Simulation summary

r2SCAN meta-GGA gives Cd₄OS₃ (#31) a formation energy of -0.9 eV atom⁻¹.
r2SCAN+rVV10 predicts that La₃CuCl₃ (#214) has a formation energy of -1.7 eV atom⁻¹.
r2SCAN+rVV10 gives Tl₃NbS₄ (#217) a formation energy of -0.8 eV atom⁻¹.
r2SCAN meta-GGA gives CaFe₂Si₂ (#139) a formation energy of -0.4 eV atom⁻¹.